When the bimolecular oxidative-addition reaction between RhH(PF₃)₃(g) and HCl(g) producing RhH₂Cl(PF₃)₃(g) is calculated with ωB97M-V//ωB97X-D3(BJ), the κ_Eck at 100 °C for the highest-lying TS is 1.5, the κ_Eck at 200 °C for the highest-lying TS is 1.3, the κ_Eck at 300 °C for the highest-lying TS is 1.2 and the κ_Eck at 400 °C for the highest-lying TS is 1.1.

We ran r2SCAN on a nearest-neighbor Mg_Si–Sc_Si pair in 4H-carborundum (4H polytype, charge -1, Cs symmetry, local vibrational mode: the highest of 3, mostly of atoms other than the defect's Mg, in a phonon gap) (remark: its lab check passed, but had no case like this; the ground state's spin is unsure) and found that its harmonic vibrational frequency is 710 1/cm and its ω_harm (²⁶Mg substituted for ²⁴Mg at the defect Mg) is 709 1/cm.

We ran r2SCAN ΔSCF on r2SCAN+rVV10 geometries on an N atom (bonded to H and 2 C, and to Hf of the surface; donating an H bond to O) of intact adsorbed HNEt2 on surface-hydroxylated m-HfO₂(1̄11) (2.3 OH_t and 2.3 OH_br per nm²) (surface coverage 0.76 nm⁻²) (remark: its lab check passed, but had no case like this) and found that its N 1s BE (vs. E_vac of the adsorbate-free surface, one-point calibration to experiment) is 404.30 eV.

When a nearest-neighbor B_Si–Mg_Si pair in low quartz (silicon(IV) oxide) (energetically preferred configuration in each charge state) is calculated with HSE06 (remark: the supercell may bias an open shell's anisotropy; not checked against measurements), the min eig(P_ij), elastic dipole tensor, q = -2, E_F − E_VBM = 0 (positive for expansion) is -3.6 eV, the middle of the three eigenvalues of the elastic dipole P, charge state q = -2, Fermi level pinned at the VBM, P > 0 for expansion is 0.2 eV and the maximum eigenvalue of the elastic dipole tensor P_ij for q = -2 and E_F = E_VBM (positive = expansive) is 6.5 eV.

We ran r2SCAN+rVV10 on rev-vdW-DF2 geometries on an ordered monolayer of the carboxylic acid C9H18O2 (R-COOH → RCOO* + ½ H2, R = octyl) on pristine Nb(110) (2-molecule cell, 5.21 molecules/nm²) (remark: this kind of calculation missed its lab check; such changes were mostly too negative; a carboxylate has bent over, and binds through its carbon too) and found that its work-function modification Δϕ due to the coating is -1.29 eV.

When the reaction consuming 5 Ti(C₆H₆)₂(g) and 9 SiH₂Cl₂(g) and releasing 10 C₆H₆(g), 6 SiHCl₃(g) and 6 H₂(g) per Ti₅Si₃(s) formed is calculated with optB88-vdW//rev-vdW-DF2 (remark: this method missed its lab check, putting depositions too far uphill), the electronic energy of reaction is -6.25 eV, the thermodynamic driving force as ΔG of reaction at 200 °C, each gas at 1 bar is -10.70 eV, the thermodynamic driving force as ΔG of reaction at 300 °C, each gas at 1 bar is -11.59 eV and the thermodynamic driving force as ΔG of reaction at 400 °C, each gas at 1 bar is -12.49 eV.

We ran HSE06 on the Rhᵢ defect in beta-trisilicon tetranitride (charge +2, spin 1/2, about Ci symmetry, nucleus: N with 3 Si at 1.78 to 1.80 Å and 1 Rh at 2.29 Å, 2.29 Å from the atom with the most spin, mean of 2 alike, the higher in isotropic coupling's size of 2 such) and found that its PAW-sphere p spin population of the atom is 0.002 electrons.

When a shorted capacitor of polar (Pca21) Hf0.5Zr0.5O2 (001) between Mo(110) electrodes (8 cation planes thick, ordered alloy, bcc Mo strained to fit the film, abrupt single-domain model, polarization counted from cubic fluorite, with W in place of all the outermost cations and 1 O added for each outermost cation at its top interface, polarized toward the top interface) is calculated with r2SCAN+rVV10 (remark: not checked against measurements), the ΔΦ_Bn (top interface, vs. stoichiometric interface) is 0.08 eV.

When the oxidation of the Ge–H bond in the SiGe cluster model Ge(SiH₃)₃–H by H₂SO₅ in aqueous solution (one-step oxidation mechanism, with 3 additional explicit waters, etchant as a preformed complex at 1 M) is calculated with LC-ωPBE-D3(BJ)/SMD//B3LYP-D4 (remark: this method missed its lab check; the change with temperature is unreliable; B3LYP-D4 and ωB97M-V disagree, so the saddle may be misplaced; ωB97M-V's barriers for Ge and SiGe are far above those from measured etch rates), the log10 of the Eyring rate constant per bond (s⁻¹) at 80 °C and 1 M preassociated etchant is -9.0 and the log10 of the Eyring rate constant per bond (s⁻¹) at 130 °C and 1 M preassociated etchant is -7.3.

We ran rev-vdW-DF2 on SiCl₂I(ads) → SiClI(ads) + Cl(ads) on CoSi₂(110) with mixed Co/Si termination (remark: this method missed its lab check) and found that its forward activation barrier from the adsorbed reactant is 0.39 eV.

We ran rev-vdW-DF2 on BHN(C(CH₃)(NCH₃))(CH₃) adsorbed on the Ru(101̄1) surface (remark: some starts fell apart, so it may be short-lived) and found that its longest intra-adsorbate N-C bond length is 1.48 Å and its r(C–C) within the adsorbate is 1.51 Å.

When the reaction 1/2 F2(g) → F(surface) on initially bare Si(111), with adatoms and rest atoms (2×2), after adsorbing 7.8 F per nm² (1.53 nm² cell) is calculated with r2SCAN+rVV10 (remark: this method missed its lab check on metals; a rebuilt layer, which a real surface needn't reach), the average ΔE of reaction over the coverage range from zero to the present coverage is -4.73 eV and the mean reaction energy between 5.2 nm⁻² and this coverage is -4.63 eV.

We ran HSE06 on the Sn_As defect in gallium monoarsenide (N↑ − N↓ equivalent to 1 μB at q = 0 and 0 μB at q = -1) (remark: from an extrapolated curve; such values missed their lab check) and found that its Franck–Condon shift d_FC in charge state 0, from the geometry of charge state -1 is 0.11 eV and its dimensionless Huang–Rhys coupling constant S for the defect relaxing in charge state 0 from its charge -1 geometry is 6.5.

When V_O near the a-Hf₀.₅Zr₀.₅O₂/a-SiO₂ interface (5.6 Å into the amorphous Hf0.5Zr0.5O2 from interface 1, total charge +1, reaction: H in the O vacancy → the vacancy + H on a nearby anion) is calculated with HSE06 + transition-state theory with a kT/h prefactor (remark: one path at one site in one model; an end point may not be fully relaxed; may include a change elsewhere in the stack; not checked against measurements), the log10 k_f (k_f in s⁻¹, ZPE-corrected) at 125 °C is -19.0, the log10 k_f (k_f in s⁻¹, ZPE-corrected) at 400 °C is -5.7, the log10(k_reverse [s⁻¹]) at 125 °C, incl. ZPE is 8.7 and the log10(k_reverse [s⁻¹]) at 400 °C, incl. ZPE is 10.7.

We ran HISS on interstitial F in amorphous In-Ga oxide (In:Ga = 1:1) (mean over sites) (remark: a learned potential made the glass; not checked against measurements; a lower hop is often missed; one hop doesn't show how mobile it is) and found that its minimum single-hop activation energy for F migration, q = -1 is 1.06 eV.

We ran r2SCAN ΔSCF on a nearest-neighbor As_N–Li_Ga pair in gallium mononitride (charge 0, atom: As with 3 Ga at 2.34 to 2.35 Å, 1 Li at 2.39 Å and 3 N at 2.82 to 2.89 Å, part of the defect) (remark: such values missed their lab check; HSE06 may give another structure) and found that its As 3d BE shift due to initial-state effects, relative to the As-on-Ga defect at q = +2 is -3.72 eV.

When an In atom (with a share of the trapped electrons; neighbours O at 2.16, 2.17 and 2.57 Å; H at 1.74 Å; nearest metal In at 2.76 Å; 1.53 Å from the defect) at an O vacancy with one H 2.4 Å away (charge -1; as H on metal; the missing O was bonded to 2 In, 1 Ga and 1 Zn; the metals nearest to the vacant site are In at 1.5 Å, In at 1.8 Å, Zn at 2.6 Å, Ga at 2.9 Å and Zn at 3.7 Å) in a-In–Ga–Zn–O with cation ratio In:Ga:Zn = 5:1:3 is calculated with r2SCAN (remark: a learned potential made the glass; it may ionize in a larger cell; metals trap two of the electrons, and in HSE06 such forms are almost never as stable as charge +1), the gain ΔN_s in sphere-integrated s-state occupation, referenced to the same atom in the defect-free system is 0.18.

When aluminium arsenide in F4̄3m (fully relaxed (110)[001] shear deformation) is calculated with r2SCAN (remark: this method missed its lab check), the theoretical strength as a fraction of the shear modulus (τ_th/μ) is 0.274.

We ran binary-encounter-Bethe (BEB) theory on G0W0 levels//ωB97X-D3(BJ) on gaseous CFCl2 (name: dichlorofluoromethyl radical) (remark: not checked against measurements) and found that its 10 eV total electron ionisation (EI) cross-section is 0.0314 Å², its 12 eV total electron ionisation (EI) cross-section is 0.154 Å², its 15 eV total electron ionisation (EI) cross-section is 0.905 Å², its 20 eV total electron ionisation (EI) cross-section is 2.76 Å², its 30 eV total electron ionisation (EI) cross-section is 5.71 Å² and its 50 eV total electron ionisation (EI) cross-section is 8.40 Å².

When an O atom (bonded to 2 In and 2 Zn; 3.39 Å from the defect) at an O vacancy holding one H (charge -1; as H on metal; the missing O was bonded to 2 In, 1 Ga and 1 Zn; nearest metals In at 2.0 Å, In at 2.2 Å, Zn at 2.5 Å, Ga at 3.0 Å and Zn at 3.1 Å) in a-In–Ga–Zn–O with cation ratio In:Ga:Zn = 2:1:3 is calculated with LAK on r2SCAN geometries (remark: such values missed their lab check; a learned potential made the glass; metals trap two of the electrons, and in HSE06 such forms are almost never as stable as charge +1), the C_Q(¹⁷O) is -2.15 MHz.

We ran TASK on r2SCAN geometries on heavily germanium-doped BAs (F-43m, 1.1×10²¹ dopant atoms/cm³ on 3.12% of the boron sites) (periodically repeated neutral dopants, lattice constants fixed at the undoped r2SCAN values, no SOC) (remark: not checked against measurements) and found that its change in VBM energy due to doping, with the host atom cores as reference is -0.033 eV, its VBM spectral weight is 99 %, its Ge contribution to the valence band maximum is 1.9 %, its ΔE_C on doping (host-core aligned) is -0.125 eV, its Bloch character retained by the conduction band edge is 97 % and its percentage contribution of germanium to the conduction band minimum (CBM) is 5.2 %.

When outward migration of hydrogen at the Si/Ti-terminated (210) surface of TiSi (axes b < c < a, the most weakly bound atom of an adsorbed layer of 10.3 H atoms/nm² (10 per cell), with the others left on the surface, from its most stable site up to 2.15 Å deep to that on the surface, no tunneling) is calculated with rev-vdW-DF2 + harmonic transition-state theory (remark: not checked against measurements; the saddle leads to a state with another adatom moved), the log₁₀ rate constant (s⁻¹) at 200 °C is 6.3, the log₁₀ rate constant (s⁻¹) at 300 °C is 7.5 and the log₁₀ rate constant (s⁻¹) at 400 °C is 8.4.

We ran LAK on r2SCAN geometries on an In atom (bonded to 5 O; 3.47 Å from the defect) at an O vacancy (charge 0; the missing O was bonded to 1 In, 1 Ga and 1 Zn; nearest metals In at 1.8 Å, Ga at 2.0 Å, Zn at 2.2 Å, In at 3.3 Å and In at 3.5 Å) in a-In–Ga–Zn–O with cation ratio In:Ga:Zn = 2:3:1 (remark: such values missed their lab check, which had only other elements; a learned potential made the glass; includes a lasting rearrangement of the glass) and found that its ¹¹⁵In nuclear quadrupole coupling constant (C_Q) is 189 MHz.

When SrTiO₃ in the cubic Pm-3m structure with 3.7% of the Ti atoms replaced by Si (6.2×10²⁰ cm⁻³) (periodically repeated neutral dopants, lattice constants fixed at the undoped r2SCAN values, no SOC) is calculated with TASK on r2SCAN geometries (remark: not checked against measurements), the conduction band velocity renormalization v/v_undoped at the nominal Fermi level for one electron per dopant (corrected for Brillouin-zone folding) is 1, the Bloch character of the unfolded conduction band at the filling level for one electron per dopant atom is 86 %, the Si character of the conduction band at the Fermi level corresponding to one electron per dopant is 0.0 % and the projected weight of the undoped conduction band on the atom to be replaced, at the level one electron per dopant would reach is 3.6 %.